Simulation summary

PET-OMAD-S (machine-learned potential) predicts that Ca2PdIrIn (Pmmn) (2 + 2 superlattice) has a formation enthalpy of -0.57 eV atom⁻¹.